Simulation summary

- Cs₂NaCaF₆ in Fm3̄m: r2SCAN C_abs/V of a small sphere in water (400–700 nm) 0.06 μm²/μm³, C_abs/V of a small sphere in water (700–1350 nm) 1.2 μm²/μm³
- Sc₂Mg₃Cu₄ in P3̄m1: r2SCAN C_abs/V of a small sphere in water (400–700 nm) 26 μm²/μm³, C_abs/V of a small sphere in water (700–1350 nm) 5.3 μm²/μm³
- MgRh₂PdB in P4/mmm: r2SCAN C_abs/V of a small sphere in water (400–700 nm) 15 μm²/μm³, C_abs/V of a small sphere in water (700–1350 nm) 3.8 μm²/μm³
- Mg2Au3Bi in P4/mmm: r2SCAN C_abs/V of a small sphere in water (400–700 nm) 12 μm²/μm³, C_abs/V of a small sphere in water (700–1350 nm) 3.0 μm²/μm³
- MgPtTe₂ in Immm: r2SCAN+rVV10 C_abs/V of a small sphere in water (400–700 nm) 10 μm²/μm³, C_abs/V of a small sphere in water (700–1350 nm) 0.64 μm²/μm³
- Ca₇Al₁₀ in R3̄m: r2SCAN C_abs/V of a small sphere in water (400–700 nm) 17 μm²/μm³, C_abs/V of a small sphere in water (700–1350 nm) 5.3 μm²/μm³
- Y₂Au₃ZnAl₄ in P4̄m2: r2SCAN C_abs/V of a small sphere in water (400–700 nm) 21 μm²/μm³, C_abs/V of a small sphere in water (700–1350 nm) 6.2 μm²/μm³
- Cs₂AgSnCl₆ in I4/mmm: r2SCAN+rVV10 C_abs/V of a small sphere in water (400–700 nm) 10 μm²/μm³, C_abs/V of a small sphere in water (700–1350 nm) 3.4 μm²/μm³
- ZrNbAs in Pnma: r2SCAN C_abs/V of a small sphere in water (400–700 nm) 14 μm²/μm³, C_abs/V of a small sphere in water (700–1350 nm) 4.8 μm²/μm³
- LaPt₂ in P6/mmm: r2SCAN C_abs/V of a small sphere in water (400–700 nm) 8.3 μm²/μm³, C_abs/V of a small sphere in water (700–1350 nm) 3.8 μm²/μm³
- Rh₄GaAs in Pmc2₁: r2SCAN C_abs/V of a small sphere in water (400–700 nm) 14 μm²/μm³, C_abs/V of a small sphere in water (700–1350 nm) 3.8 μm²/μm³
- Ti₂MoCu in P4/mmm: r2SCAN C_abs/V of a small sphere in water (400–700 nm) 11 μm²/μm³, C_abs/V of a small sphere in water (700–1350 nm) 5.3 μm²/μm³